DFT results

Q: What does DD-PBE0 on HSE06 geometries give for a pair made of Mn incorporated on the Ga sublattice and O incorporated on the N sublattice in wurtzite GaN [P6$_3$mc] (charge +1, spin 2, about Cs symmetry, nucleus: Ga with 4 N at 1.94 to 1.95 Å, 3.11 Å from the atom with the most spin, mean of 2 alike)?
A: The C$_Q$(⁶⁹Ga) is 4.90 MHz and the Voronoi spin population of the atom is 0.011 electrons.